Calculated properties

BeZn2Te3 (100) (space group No. 44), 8.4 Å thick film
functional: HSE12
remark: doubtful: it includes the strain energy of another functional's geometry
E_surf: 0.31 J m⁻²